Relaxed structures from a DFT study of these cases:
- an In dangling bond (backed by two P and one O) with added F near the interface of Al2O3 on In-terminated InP(001)
- an In dangling bond (backed by two P and one O) near the interface of Al2O3 on In-terminated InP(001)

They can include metastable forms and reference structures, such as a clean host or a free molecule. Learned potentials proposed many of the starting structures, and made any amorphous part.

A periodic cell (Al58FH2In56O98P48, net moment 1 μB), relaxed in r2SCAN:
263
Lattice="11.8136 0 0 0 11.8136 0 0.3338 0.4991 31.6408" pbc="T T T"
In 0.521 0.136 0.06
In 8.992 3.042 0.125
O 7.898 10.851 0.099
In 2.767 3.303 0.203
In 11.514 6.295 0.152
In 6.068 0.042 0.41
In 8.929 9.228 0.891
In 2.948 9.082 0.992
P 4.524 4.757 1.522
P 7.415 1.778 1.686
P 10.291 4.642 1.671
P 1.555 1.716 1.811
P 1.363 7.407 1.833
P 7.318 7.489 1.751
P 10.652 10.782 1.835
P 4.559 10.642 2.027
In 5.893 3.28 3.123
In 8.971 0.303 3.183
In 11.825 3.202 3.167
In 3.079 6.072 3.201
In 8.857 6.092 3.23
In 0.054 9.121 3.296
In 2.983 0.332 3.378
In 5.985 8.994 3.358
P 4.544 1.787 4.733
P 10.374 1.773 4.721
P 1.557 4.622 4.659
P 7.381 4.646 4.709
P 10.366 7.591 4.682
P 7.512 10.571 4.673
P 4.432 7.585 4.769
P 1.558 10.564 4.782
In 0.085 6.134 6.131
In 6.01 0.233 6.164
In 11.862 0.278 6.192
In 2.987 3.179 6.217
In 8.883 3.205 6.197
In 5.975 6.143 6.227
In 8.921 9.067 6.199
In 3.011 9.099 6.266
P 10.403 4.681 7.591
P 10.395 10.573 7.636
P 1.501 1.741 7.702
P 7.447 1.705 7.689
P 4.476 4.663 7.66
P 1.518 7.603 7.682
P 7.469 7.598 7.697
P 4.52 10.592 7.674
In 3.002 0.251 9.144
In 11.863 9.124 9.143
In 8.926 0.2 9.154
In 5.934 3.185 9.151
In 11.793 3.268 9.24
In 3.038 6.146 9.152
In 9.006 6.082 9.234
In 5.984 9.089 9.155
P 10.41 1.62 10.635
P 4.484 1.703 10.631
P 1.604 4.683 10.628
P 7.365 4.682 10.614
P 4.502 7.618 10.63
P 10.402 7.699 10.642
P 1.532 10.58 10.62
P 7.436 10.567 10.637
F 10.399 4.668 10.667
In 9.021 3.293 12.011
In 6.01 0.28 12.118
In 3.026 3.202 12.105
In 11.782 6.051 12.068
In 5.968 6.151 12.149
In 2.956 9.045 12.077
In 8.912 9.108 12.133
In 11.87 0.198 12.163
P 7.507 1.805 13.525
P 4.474 10.541 13.456
P 1.503 1.781 13.583
P 4.492 4.655 13.605
P 1.484 7.597 13.583
P 7.506 7.581 13.639
P 10.357 10.554 13.643
P 10.401 4.637 13.712
In 3.041 0.244 14.9
In 2.984 6.128 15.039
In 5.996 9.171 14.961
In 8.913 0.325 15.063
In 5.978 3.165 15.064
In 11.787 9.005 15.114
In 11.851 3.18 15.213
In 8.953 6.076 15.209
P 4.648 1.468 16.437
P 4.611 7.586 16.427
P 1.419 10.735 16.358
P 7.283 10.776 16.457
P 1.579 4.697 16.602
P 10.409 1.633 16.683
P 7.423 4.57 16.659
P 10.497 7.459 16.755
In 2.979 9.12 17.445
In 8.822 9.133 17.546
In 3.052 2.924 17.655
In 6.313 6.439 17.964
In 0.34 0.405 18.19
In 8.845 2.988 18.184
O 1.494 7.949 18.352
In 6.037 0.345 18.457
In 0.48 6.159 18.466
O 7.291 8.117 18.595
O 1.506 2.017 18.778
O 7.767 1.397 19.145
O 4.436 3.302 19.153
H 9.609 4.065 19.302
O 2.651 10.153 19.301
O 8.599 10.248 19.363
O 4.295 0.672 19.75
O 3.345 5.971 19.662
Al 1.292 8.995 19.736
O 5.607 10.239 19.803
O 0.676 4.583 19.909
Al 7.117 9.296 19.919
Al 4.573 4.811 19.992
O 6.045 5.819 19.965
O 11.392 9.33 19.975
O 11.529 11.773 20.116
Al 1.093 2.903 20.233
Al 10.079 10.655 20.326
Al 3.951 10.836 20.318
O 11.705 6.934 20.623
Al 4.35 2.218 20.741
Al 7.929 1.406 20.956
O 11.377 2.457 20.997
O 6.218 2.162 21.123
Al 3.047 6.79 21.137
O 2.237 8.315 21.087
O 2.567 2.915 21.222
O 9.497 0.444 21.335
Al 0.405 5.481 21.395
O 7.124 8.229 21.382
Al 6.164 6.708 21.536
Al 10.933 8.327 21.488
O 4.719 4.003 21.582
O 9.54 9.541 21.607
O 8.495 3.05 21.695
Al 11.341 0.793 21.806
O 3.154 10.629 21.982
Al 10.222 3.245 22.126
Al 6.656 3.664 22.121
O 2.072 5.632 22.131
O 4.5 6.892 22.134
O 7.265 11.936 22.133
O 4.236 1.154 22.338
O 10.881 4.875 22.397
O 1.21 0.889 22.546
O 6.877 5.429 22.55
Al 3.028 4.057 22.585
O 9.826 7.375 22.623
Al 2.128 9.237 22.616
Al 8.436 8.561 22.676
O 0.308 9.049 22.666
Al 5.912 1.054 22.805
Al 8.911 11.508 23.009
Al 2.82 12.109 22.996
O 10.806 11.458 23.218
O 10.934 2.28 23.437
O 6.445 2.665 23.571
Al 10.196 6.01 23.643
O 1.57 3.707 23.757
O 2.847 8.085 23.781
O 4.107 4.724 23.87
O 8.504 9.974 23.858
Al 0.998 2.021 23.954
Al 3.779 6.543 23.971
O 7.573 7.695 24.017
Al 11.736 10.21 23.973
O 8.764 1.109 24.15
Al 7.166 6.011 24.248
O 1.754 10.321 24.229
O 8.879 5.184 24.442
O 2.75 1.207 24.542
O 6.092 0.42 24.578
O 11.674 6.345 24.586
Al 7.263 1.73 24.802
O 5.281 6.835 24.847
Al 1.136 5.086 24.863
Al 10.237 1.624 25.09
Al 2.366 8.961 25.246
Al 8.138 8.945 25.287
O 12.024 1.414 25.409
Al 4.995 4.513 25.379
O 6.73 4.746 25.416
O 2.57 5.939 25.38
O 10.959 9.55 25.405
O 6.328 9.556 25.575
O 9.409 7.579 25.752
Al 8.462 4.12 25.892
Al 11.328 7.751 25.867
O 10.159 3.307 25.97
Al 5.378 8.154 26.042
Al 6.047 11.229 26.047
Al 3.658 1.366 26.057
O 4.58 2.93 26.125
O 7.768 2.491 26.249
O 1.006 4.261 26.445
O 1.21 8.301 26.378
O 3.7 8.733 26.357
O 9.694 0.456 26.481
O 4.533 11.785 26.739
O 8.557 9.715 26.893
Al 10.236 10.509 26.876
Al 0.726 0.958 26.99
O 4.472 5.298 26.996
Al 2.592 5.066 27.135
Al 11.376 3.574 27.233
O 11.068 6.517 27.189
Al 9.302 6.632 27.232
O 6.54 7.442 27.233
O 12.04 11.155 27.227
O 2.365 1.419 27.305
O 8.618 5.036 27.434
O 6.907 12.073 27.396
Al 8.392 1.278 27.586
Al 2.573 8.065 27.741
Al 4.792 3.62 27.887
O 11.516 1.979 28.039
O 1.905 6.404 28.102
Al 7.638 8.849 28.249
Al 5.534 6.308 28.25
O 3.051 3.773 28.365
O 10.789 9.415 28.41
Al 12.064 6.117 28.549
O 4.134 7.522 28.531
Al 5.364 12.137 28.523
O 4.869 2.048 28.616
O 6.136 4.609 28.636
O 6.065 9.676 28.611
O 8.824 7.465 28.655
O 8.546 2.665 28.761
O 11.647 4.415 28.814
O 1.984 9.503 28.848
Al 0.394 10.348 28.761
Al 3.051 1.9 28.933
Al 7.866 4.245 28.901
O 9.203 12.112 29.025
O 3.668 11.926 29.332
Al 10.653 1.205 29.412
Al 5.155 8.54 29.556
Al 9.998 8.39 29.67
O 11.46 7.104 29.795
O 8.457 9.533 29.762
O 6.113 7.083 29.911
O 11.791 11.696 29.887
Al 3.005 10.484 29.965
Al 8.035 11.202 29.986
O 6.433 12.012 30.005
O 1.733 2.143 30.142
Al 0.561 3.484 30.165
O 8.12 4.834 30.601
O 10.909 2.468 30.719
O 4.159 9.355 30.705
H 4.295 2.982 30.864
O 1.28 4.734 31.18
O 10.373 8.438 31.421
O 2.106 10.824 31.429
In 6.799 6.213 31.629

A periodic cell (Al58FH2In56O98P48, charge -1), relaxed in r2SCAN:
263
Lattice="11.8136 0 0 0 11.8136 0 0.3338 0.4991 31.6408" pbc="T T T"
In 6.466 5.72 -0.003
In 0.519 0.133 0.072
In 8.993 3.051 0.141
O 7.903 10.847 0.1
In 2.77 3.311 0.218
In 11.51 6.305 0.16
In 6.076 0.041 0.419
In 8.934 9.231 0.913
In 2.949 9.086 1
P 4.527 4.762 1.525
P 7.417 1.781 1.691
P 10.294 4.65 1.677
P 1.554 1.719 1.813
P 1.364 7.411 1.835
P 7.318 7.492 1.755
P 10.655 10.787 1.846
P 4.559 10.646 2.028
In 5.895 3.283 3.134
In 8.973 0.308 3.198
In 11.828 3.205 3.179
In 3.078 6.075 3.211
In 8.855 6.096 3.243
In 0.057 9.123 3.31
In 2.984 0.337 3.386
In 5.984 8.999 3.368
P 4.546 1.789 4.737
P 10.376 1.778 4.728
P 1.558 4.624 4.665
P 7.381 4.648 4.716
P 10.367 7.593 4.688
P 7.514 10.573 4.677
P 4.431 7.588 4.773
P 1.56 10.569 4.787
In 0.086 6.135 6.139
In 6.011 0.235 6.17
In 11.864 0.28 6.2
In 2.988 3.18 6.223
In 8.885 3.209 6.205
In 5.974 6.146 6.234
In 8.921 9.069 6.207
In 3.012 9.103 6.271
P 10.405 4.684 7.599
P 10.396 10.575 7.641
P 1.502 1.743 7.708
P 7.447 1.707 7.693
P 4.477 4.664 7.664
P 1.519 7.606 7.686
P 7.469 7.6 7.702
P 4.521 10.595 7.678
In 3.002 0.252 9.141
In 11.863 9.125 9.143
In 8.925 0.201 9.155
In 5.933 3.186 9.151
In 11.794 3.267 9.238
In 3.038 6.147 9.151
In 9.004 6.087 9.229
In 5.983 9.091 9.151
P 10.408 1.621 10.639
P 4.484 1.703 10.634
P 1.604 4.685 10.63
P 7.366 4.682 10.616
P 4.501 7.62 10.632
P 10.402 7.701 10.644
P 1.533 10.581 10.623
P 7.434 10.568 10.64
F 10.398 4.667 10.665
In 9.017 3.292 12
In 6.008 0.279 12.11
In 3.025 3.202 12.095
In 11.781 6.052 12.055
In 5.966 6.151 12.137
In 2.956 9.045 12.068
In 8.91 9.108 12.122
In 11.869 0.196 12.154
P 7.505 1.804 13.527
P 4.472 10.54 13.457
P 1.504 1.779 13.582
P 4.49 4.655 13.603
P 1.482 7.598 13.583
P 7.503 7.581 13.638
P 10.353 10.553 13.643
P 10.399 4.637 13.708
In 3.038 0.241 14.889
In 8.909 0.323 15.05
In 2.982 6.127 15.025
In 5.993 9.168 14.95
In 5.973 3.163 15.05
In 11.783 9.003 15.1
In 11.849 3.181 15.195
In 8.949 6.074 15.194
P 4.643 1.468 16.435
P 4.608 7.583 16.426
P 1.416 10.731 16.356
P 7.284 10.769 16.456
P 1.578 4.696 16.598
P 10.406 1.635 16.676
P 7.419 4.567 16.655
P 10.493 7.455 16.754
In 2.972 9.115 17.435
In 8.818 9.126 17.534
In 3.05 2.926 17.642
In 6.311 6.435 17.953
In 0.335 0.41 18.173
In 8.841 2.987 18.169
In 6.036 0.344 18.433
In 0.464 6.155 18.442
O 1.498 7.937 18.358
O 7.294 8.106 18.597
O 1.508 2.013 18.778
O 7.763 1.394 19.143
O 4.431 3.297 19.153
H 9.597 4.049 19.309
O 2.654 10.145 19.303
O 8.601 10.238 19.364
O 3.352 5.968 19.664
Al 1.296 8.989 19.735
O 4.303 0.664 19.754
O 5.606 10.225 19.809
O 0.675 4.584 19.904
Al 7.117 9.288 19.913
Al 4.578 4.806 19.988
O 6.05 5.814 19.964
O 11.398 9.328 19.982
O 11.528 11.771 20.107
Al 1.095 2.905 20.227
Al 10.081 10.649 20.319
Al 3.956 10.828 20.313
O 11.703 6.935 20.629
Al 4.35 2.214 20.734
Al 7.93 1.404 20.948
O 11.383 2.454 21.001
O 6.219 2.161 21.125
Al 3.05 6.788 21.135
O 2.238 8.312 21.091
O 2.566 2.914 21.222
O 9.499 0.444 21.332
Al 0.407 5.48 21.389
O 7.128 8.225 21.382
Al 6.166 6.705 21.53
Al 10.937 8.327 21.491
O 4.721 4.003 21.582
O 9.545 9.544 21.612
O 8.496 3.047 21.698
Al 11.346 0.784 21.79
O 3.156 10.629 21.985
Al 10.225 3.242 22.125
Al 6.657 3.663 22.118
O 2.074 5.63 22.131
O 4.502 6.893 22.135
O 7.268 11.937 22.132
O 4.237 1.159 22.34
O 10.883 4.874 22.394
O 1.21 0.887 22.546
Al 3.031 4.055 22.581
O 6.879 5.429 22.55
O 9.827 7.376 22.627
Al 2.13 9.238 22.617
Al 8.437 8.561 22.674
O 0.311 9.047 22.672
Al 5.915 1.056 22.799
Al 8.915 11.507 23.003
Al 2.823 12.113 22.993
O 10.81 11.46 23.215
O 10.935 2.291 23.446
O 6.448 2.666 23.57
Al 10.199 6.006 23.64
O 1.573 3.705 23.758
O 2.849 8.086 23.783
O 4.108 4.724 23.87
O 8.504 9.975 23.858
Al 0.993 2.021 23.951
Al 3.78 6.542 23.967
O 7.574 7.696 24.019
Al 11.737 10.212 23.974
O 8.769 1.106 24.149
Al 7.17 6.01 24.247
O 1.754 10.32 24.233
O 8.881 5.183 24.443
O 2.75 1.206 24.542
O 6.095 0.419 24.575
O 11.674 6.342 24.588
Al 7.266 1.728 24.797
O 5.28 6.835 24.848
Al 1.137 5.084 24.862
Al 10.238 1.626 25.091
Al 2.366 8.959 25.248
Al 8.138 8.946 25.286
O 12.025 1.41 25.409
Al 4.995 4.516 25.379
O 6.731 4.749 25.416
O 2.57 5.938 25.38
O 10.959 9.551 25.406
O 6.327 9.556 25.573
O 9.41 7.58 25.754
Al 8.462 4.12 25.895
Al 11.327 7.75 25.868
O 10.159 3.308 25.975
Al 5.377 8.154 26.043
Al 6.047 11.23 26.045
Al 3.657 1.367 26.057
O 4.579 2.932 26.123
O 7.77 2.49 26.244
O 1.006 4.259 26.445
O 1.209 8.3 26.378
O 3.698 8.733 26.36
O 9.694 0.455 26.481
O 4.532 11.785 26.736
O 8.556 9.717 26.89
Al 10.236 10.509 26.878
Al 0.726 0.957 26.992
O 4.472 5.3 26.996
Al 2.591 5.066 27.135
Al 11.377 3.573 27.237
O 11.068 6.516 27.192
Al 9.303 6.632 27.235
O 6.538 7.442 27.232
O 12.041 11.154 27.229
O 2.365 1.419 27.306
O 8.616 5.038 27.435
O 6.907 12.073 27.394
Al 8.392 1.278 27.586
Al 2.571 8.065 27.744
Al 4.792 3.62 27.886
O 11.514 1.977 28.038
O 1.902 6.404 28.103
Al 7.634 8.852 28.247
Al 5.535 6.309 28.253
O 3.051 3.772 28.362
O 10.787 9.416 28.409
O 4.133 7.521 28.533
Al 5.366 12.134 28.526
O 4.869 2.046 28.611
O 6.135 4.609 28.636
Al 12.062 6.117 28.557
O 6.057 9.675 28.602
O 8.821 7.467 28.654
O 8.538 2.667 28.754
O 11.649 4.414 28.815
O 1.983 9.503 28.848
Al 0.392 10.349 28.765
Al 3.051 1.9 28.938
Al 7.865 4.247 28.906
O 9.205 12.116 29.027
O 3.669 11.924 29.33
Al 10.656 1.207 29.418
Al 5.154 8.54 29.558
Al 9.992 8.395 29.671
O 11.454 7.105 29.799
O 8.452 9.537 29.752
O 6.114 7.085 29.91
O 11.79 11.695 29.89
Al 3.006 10.483 29.968
Al 8.039 11.206 29.991
O 6.436 12.012 30.006
O 1.726 2.138 30.135
Al 0.562 3.484 30.172
O 8.121 4.836 30.602
O 10.906 2.473 30.719
O 4.158 9.355 30.706
H 4.275 2.984 30.854
O 1.286 4.738 31.175
O 10.371 8.452 31.419
O 2.105 10.824 31.428

A periodic cell (Al58FH2In56O98P48, charge +1), relaxed in HSE06:
263
Lattice="11.8136 0 0 0 11.8136 0 0.3338 0.4991 31.6408" pbc="T T T"
In 0.507 0.146 0.051
In 8.953 3.052 0.109
O 7.844 10.83 0.095
In 2.726 3.311 0.21
In 11.476 6.312 0.154
In 6.054 0.061 0.403
In 8.899 9.231 0.872
In 2.922 9.109 0.966
P 4.503 4.746 1.55
P 7.405 1.781 1.7
P 10.236 4.658 1.657
P 1.522 1.72 1.817
P 1.335 7.442 1.819
P 7.296 7.491 1.764
P 10.615 10.784 1.842
P 4.527 10.675 2.007
In 11.749 3.197 3.113
In 5.884 3.277 3.13
In 8.95 0.308 3.194
In 3.04 6.096 3.161
In 8.826 6.096 3.234
In 5.968 9.046 3.31
In 11.836 9.128 3.292
In 2.967 0.346 3.371
P 1.438 4.672 4.577
P 10.349 1.785 4.741
P 7.369 4.638 4.744
P 10.33 7.6 4.694
P 4.378 7.659 4.701
P 7.477 10.593 4.69
P 4.525 1.8 4.756
P 1.53 10.584 4.773
In 2.82 3.178 6.046
In 11.845 6.147 6.136
In 5.969 6.267 6.088
In 5.971 0.229 6.188
In 11.833 0.266 6.181
In 8.893 3.223 6.236
In 2.984 9.134 6.245
In 8.909 9.1 6.188
P 4.145 4.961 7.357
P 7.532 1.613 7.707
P 1.531 1.711 7.681
P 10.416 4.671 7.676
P 1.484 7.63 7.658
P 7.432 7.621 7.681
P 10.42 10.539 7.662
P 4.515 10.569 7.691
F 5.103 3.846 8.159
In 3.026 0.223 9.145
In 8.953 6.15 9.133
In 9.004 0.144 9.194
In 11.869 3.177 9.166
In 2.907 6.226 9.217
In 5.974 9.09 9.181
In 11.861 9.091 9.172
In 6.401 2.763 9.618
P 4.515 7.578 10.649
P 1.534 10.572 10.631
P 4.48 1.626 10.737
P 10.429 1.684 10.663
P 1.525 4.657 10.653
P 7.546 4.692 10.715
P 10.412 7.595 10.656
P 7.463 10.538 10.665
In 3.014 3.207 12.137
In 2.984 9.047 12.077
In 8.931 9.052 12.141
In 11.891 0.207 12.173
In 9.028 3.194 12.184
In 5.989 6.127 12.183
In 11.882 6.13 12.171
In 6.008 11.982 12.202
P 4.468 10.485 13.531
P 7.486 1.745 13.585
P 1.525 1.761 13.605
P 4.504 4.638 13.613
P 1.535 7.627 13.633
P 10.373 10.536 13.619
P 10.455 4.646 13.683
P 7.513 7.563 13.655
In 3.051 12.045 14.938
In 6.014 9.129 15.011
In 8.938 0.267 15.084
In 5.97 3.156 15.101
In 3.016 6.109 15.069
In 11.786 9.025 15.136
In 11.879 3.173 15.215
In 8.975 6.069 15.2
P 1.425 10.732 16.386
P 4.653 1.46 16.466
P 4.616 7.563 16.464
P 7.298 10.749 16.475
P 7.449 4.567 16.647
P 1.591 4.688 16.611
P 10.415 1.633 16.66
P 10.512 7.447 16.745
In 2.977 9.103 17.464
In 8.828 9.1 17.558
In 3.051 2.912 17.678
In 6.332 6.414 17.984
In 0.325 0.423 18.194
In 8.839 2.958 18.179
O 1.483 7.952 18.359
In 6.043 0.328 18.482
In 0.51 6.151 18.488
O 7.292 8.1 18.597
O 1.493 2.025 18.782
O 7.758 1.39 19.151
O 4.42 3.308 19.167
H 9.604 4.036 19.285
O 2.677 10.13 19.307
O 8.612 10.223 19.356
O 3.319 5.967 19.683
O 4.303 0.67 19.756
Al 1.298 8.994 19.751
O 5.626 10.251 19.8
O 0.659 4.579 19.917
Al 7.125 9.284 19.921
Al 4.547 4.81 20.017
O 6.021 5.815 19.967
O 11.406 9.335 19.997
O 11.505 11.781 20.098
Al 1.088 2.902 20.249
Al 10.077 10.646 20.336
Al 3.96 10.836 20.329
O 11.701 6.928 20.621
Al 4.35 2.218 20.756
Al 7.926 1.409 20.968
O 11.372 2.454 21.006
O 6.216 2.168 21.127
O 2.235 8.315 21.098
O 2.561 2.916 21.232
Al 3.032 6.786 21.158
O 9.489 0.435 21.337
Al 0.391 5.478 21.405
O 7.115 8.218 21.379
Al 6.153 6.701 21.541
Al 10.934 8.322 21.496
O 4.71 3.997 21.597
O 9.533 9.521 21.599
O 8.494 3.048 21.695
Al 11.331 0.791 21.81
O 3.147 10.634 21.983
Al 10.217 3.241 22.134
Al 6.653 3.66 22.129
O 2.054 5.628 22.142
O 4.492 6.885 22.137
O 7.263 11.948 22.144
O 4.239 1.148 22.344
O 10.87 4.873 22.405
O 1.201 0.891 22.549
O 6.872 5.425 22.549
Al 3.015 4.059 22.599
O 9.822 7.369 22.625
Al 2.122 9.243 22.623
Al 8.432 8.552 22.676
O 0.305 9.039 22.675
Al 5.912 1.056 22.819
Al 8.908 11.51 23.015
Al 2.813 12.117 22.998
O 10.803 11.447 23.204
O 10.925 2.278 23.443
O 6.453 2.66 23.573
Al 10.187 6.011 23.652
O 1.559 3.708 23.767
O 2.845 8.087 23.779
O 8.498 9.968 23.849
O 4.093 4.734 23.876
Al 0.984 2.022 23.957
Al 3.769 6.547 23.977
O 7.559 7.697 24.018
Al 11.73 10.206 23.972
O 8.769 1.101 24.163
Al 7.167 6.009 24.247
O 1.747 10.317 24.224
O 2.739 1.212 24.543
O 8.868 5.189 24.45
O 6.095 0.425 24.59
O 11.661 6.347 24.595
Al 7.269 1.729 24.804
Al 1.126 5.093 24.865
O 5.266 6.834 24.862
Al 10.226 1.641 25.109
Al 2.357 8.958 25.241
Al 8.128 8.953 25.285
O 12.01 1.43 25.417
Al 4.978 4.551 25.39
O 6.718 4.755 25.417
O 2.559 5.944 25.383
O 10.954 9.561 25.41
O 6.318 9.568 25.589
O 9.398 7.589 25.751
Al 8.449 4.132 25.902
Al 11.316 7.761 25.868
O 10.148 3.323 25.981
Al 5.367 8.164 26.047
Al 3.642 1.394 26.06
O 4.552 2.965 26.134
Al 6.038 11.244 26.063
O 7.767 2.498 26.246
O 1.201 8.31 26.374
O 3.688 8.747 26.353
O 9.684 0.473 26.503
O 0.988 4.285 26.452
O 4.529 11.824 26.748
O 8.551 9.726 26.888
Al 10.227 10.522 26.878
Al 0.707 0.98 26.998
O 4.45 5.325 27.009
Al 2.571 5.088 27.137
Al 11.365 3.595 27.239
O 11.051 6.54 27.197
Al 9.287 6.649 27.233
O 6.519 7.462 27.249
O 12.021 11.18 27.237
O 2.347 1.439 27.306
O 8.599 5.056 27.439
O 6.894 12.092 27.411
Al 8.379 1.3 27.597
Al 2.559 8.087 27.737
Al 4.762 3.651 27.89
O 11.505 2.004 28.051
O 1.891 6.428 28.106
Al 7.633 8.864 28.246
Al 5.51 6.332 28.259
O 3.024 3.797 28.368
O 10.782 9.434 28.415
O 4.118 7.554 28.532
Al 5.346 12.187 28.523
O 4.843 2.088 28.631
O 6.11 4.635 28.639
Al 12.052 6.139 28.55
O 6.078 9.69 28.641
O 8.811 7.48 28.656
O 8.519 2.692 28.765
O 11.637 4.438 28.819
O 1.969 9.532 28.841
Al 0.378 10.372 28.764
Al 3.027 1.929 28.93
Al 7.835 4.266 28.9
O 9.174 12.144 29.048
O 3.654 11.957 29.329
Al 10.631 1.226 29.413
Al 5.143 8.559 29.558
Al 9.986 8.407 29.664
O 11.452 7.118 29.805
O 8.46 9.551 29.755
O 6.068 7.09 29.936
Al 2.995 10.51 29.947
O 11.767 11.718 29.896
Al 7.996 11.21 29.972
O 6.41 12.051 30.01
O 1.712 2.16 30.149
Al 0.537 3.499 30.166
O 8.068 4.837 30.616
O 10.877 2.493 30.721
O 4.139 9.38 30.699
H 4.268 3.029 30.871
O 1.248 4.733 31.206
O 10.343 8.44 31.422
O 2.094 10.85 31.412
In 6.755 6.217 31.637
